## amorphous InGaZnO4 with 6.9 OH per nm², C atom (bonded to 3 H and N; one of 6 alike) of intact adsorbed HfCp(NMe2)3, coverage 0.86 per nm²
r²SCAN on r²SCAN+rVV10 geometries results
remark: one small patch, and a learned potential made the glass; the surface is metastable, as it has a lower form
Bader charge of C (ground state): 0.36 e
Bader charge of C (with the core hole, counting its charge): -0.79 e
adsorbate's gain of Bader electrons with the core hole (which overstates the charge transfer): 0.14
range of the initial-state C 1s shifts over the like atoms (highest less lowest): 0.33 eV

## Ru(0001), with a full layer of H in fcc hollows, C atom (in C8H25N4Ti, which has no bond to the surface; bonded to 3 H and N; one of 8 alike) of reacted Ti(NMe2)4 (turned into C8H25N4Ti (with H from the slab, with no bond to the surface)), coverage 0.99 per nm²
r²SCAN on r²SCAN+rVV10 geometries results
remark: other products may be lower
Bader charge of C (ground state): 0.25 e
range of the initial-state C 1s shifts over the like atoms (highest less lowest): 0.96 eV

## a-SiO2 (4.1 OH/nm²), C atom (in C7H20NSi, which has no bond to the surface; bonded to 2 H, N and C; one of 2 alike) of reacted SiMe3(NEt2) (turned into C7H20NSi (with H from the slab, with no bond to the surface)), adsorbate coverage of 0.69 per nm²
r²SCAN on r²SCAN+rVV10 geometries results
remark: one small patch, and a learned potential made the glass; the surface is metastable, as it has a lower form; other products may be lower
Bader charge of C (ground state): 0.30 e
Bader charge of C (with the core hole, counting its charge): -0.76 e
adsorbate's gain of Bader electrons with the core hole (which overstates the charge transfer): 0.06

## hydroxylated (0001) surface of wurtzite ZnO with 5.6 bridging OH groups per nm², C atom (in C2H6Al; bonded to 3 H and Al; C-Al 1.96 Å) of reacted AlMe2Cl (split into C2H6Al (on O) and Cl (on Zn)), adsorbate coverage of 0.92 per nm²
r²SCAN on r²SCAN+rVV10 geometries results
remark: the slab has an unscreened polarization field; other products may be lower
Bader charge of C (ground state): -0.71 e
Bader charge of C (with the core hole, counting its charge): -1.35 e
adsorbate's gain of Bader electrons with the core hole (which overstates the charge transfer): 0.13

## adsorbate-free W(110), C atom (bonded to O and 2 C, and to W of the surface; one of 2 alike) of intact adsorbed hexafluoroacetylacetone (enol), adsorbate coverage of 0.88 per nm²
r²SCAN on r²SCAN+rVV10 geometries results
Bader charge of C (ground state): 0.32 e
Bader charge of C (with the core hole, counting its charge): -0.60 e
adsorbate's gain of Bader electrons with the core hole (which overstates the charge transfer): 0.80
range of the initial-state C 1s shifts over the like atoms (highest less lowest): 0.16 eV

## alpha-Al2O3 [R-3c], substitutional Cl on the O site next to substitutional C on the O site, charge +1, atom: C with 4 Al at 1.97 to 2.08 Å and 1 Cl at 1.99 Å, part of the defect
DFT (r2SCAN) results
Bader charge of C (ground state): -1.71 e

## amorphous Si3N4 with 4.3 NH2 and 4.3 NH per nm², C atom (in C6O6W; bonded to O and W, and to N of the surface) of reacted W(CO)6 (inserted into a surface Si-N bond), coverage 0.86 per nm²
r²SCAN on r²SCAN+rVV10 geometries results
remark: one small patch, and a learned potential made the glass; the surface is metastable, as it has a lower form; other products may be lower; less sure, as electrons probably drifted into a level that the hole pulls down
Bader charge of C (with the core hole, counting its charge): 0.09 e
adsorbate's gain of Bader electrons with the core hole (which overstates the charge transfer): 0.92

## adsorbate-free Mo(110), C atom (in C4H10Ga; bonded to 3 H and C; C-C 1.53 Å) of reacted GaEt3 (split into C4H10Ga (on Mo) and C2H5 (on Mo)), adsorbate coverage of 0.89 per nm²
r²SCAN on r²SCAN+rVV10 geometries results
remark: other products may be lower; a charge-transfer final state, so the main line may lie higher
Bader charge of C (with the core hole, counting its charge): -1.08 e
adsorbate's gain of Bader electrons with the core hole (which overstates the charge transfer): 0.62

## pristine TiN (100) facet, C atom (bonded to 2 C and N) of intact adsorbed aniline, adsorbate coverage of 0.86 per nm²
r²SCAN on r²SCAN+rVV10 geometries results
Bader charge of C (ground state): 0.31 e
Bader charge of C (with the core hole, counting its charge): -0.87 e
adsorbate's gain of Bader electrons with the core hole (which overstates the charge transfer): 1.04

## gaseous bis(acetylacetonato)platinum (Pt(acac)2), C atom (bonded to O and 2 C; one of 4 alike), isolated molecule
r²SCAN on r²SCAN+rVV10 geometries results
Bader charge of C (ground state): 0.69 e
Bader charge of C (with the core hole, counting its charge): -0.38 e

## Ir(111)-(2×2)-O (θ = 1/4, fcc sites), C atom (in C4H10Al; bonded to 2 H, C and Al, and to Ir of the surface) of reacted AlEt3 (split into C4H10Al (on Ir and O) and C2H5 (on O)), adsorbate coverage of 0.98 per nm²
r²SCAN on r²SCAN+rVV10 geometries results
remark: other products may be lower
Bader charge of C (ground state): -0.36 e
Bader charge of C (with the core hole, counting its charge): -1.17 e
adsorbate's gain of Bader electrons with the core hole (which overstates the charge transfer): 0.67

## bare monoclinic HfO2(-111), C atom (in C4F5; bonded to 2 C and F) of reacted hexafluorobutadiene (split into C4F5 (on Hf and O) and F (on Hf)), coverage 0.76 per nm²
r²SCAN on r²SCAN+rVV10 geometries results
remark: other products may be lower
Bader charge of C (ground state): 0.42 e